B2 Pd3 (No. 194) / r2SCAN / atomic volume 11.9 Å3/atom